Calculated properties

At the r2SCAN+rVV10 level, the reaction O-H* + AlMe3 → O-AlMe2* + CH4 (first ligand exchange) on SiO2 (amorphous, OH coverage 4.1 nm⁻²) (simulation cell of area 1.45 nm²) (remark: one patch of a glass that a learned potential made) shows a computed HOMO–LUMO gap of the thin slab before reaction (including surface states) of 6.20 eV, a computed transition-state bandgap of the thin slab with surface states included of 4.60 eV and a computed post-reaction bandgap of the thin slab with surface states included and any volatile product desorbed of 4.48 eV.
At the r2SCAN+rVV10 level, the etch step (*N)2(*NH)SiCl + HF(g) → (*N)2(*NH)SiF + HCl(g) (HF replacing Cl) on β-Si3N4(0001) with Cl and NH coverages of 6.0 and 6.0 nm⁻² (in-plane cell area of 1.50 nm²) (remark: one edge is a state of the slab's back) shows a computed HOMO–LUMO gap of the thin slab before the step, including surface states of 4.57 eV, a computed transition-state bandgap of the thin slab with surface states of 3.20 eV and a computed HOMO–LUMO gap of the thin slab after the step (including surface states, any gaseous product removed) of 4.60 eV.
At the HSE06-D3(BJ)//r2SCAN+rVV10 level, the etch step (*Si)CF3 + F2(g) → *SiF + CF4(g) (F2 breaking the last C-Si back bond; once the site has reacted with 2 F2; C in place of the reacting Si atom) on Si(100)-2×1 with the dangling bond of every dimer atom saturated by one F (in-plane cell area of 1.18 nm²) (remark: its k-points omit Γ, so the gap may be too wide) shows a computed HOMO–LUMO gap of the thin slab before the step, including surface states of 2.06 eV, a highest occupied level of the slab relative to the vacuum level before reaction of -7.22 eV and a lowest unoccupied orbital energy of the initial slab on the absolute vacuum scale of -5.16 eV.